First-principles data

DFT-PBEsol gives W grain boundary diffusion along the Σ9 (221)[1-10] symmetric tilt boundary in fcc Rh (remark: the same calculation in r2SCAN missed its lab check) a solute segregation energy from the preferred site in bulk rhodium (negative for binding) of -0.17 eV.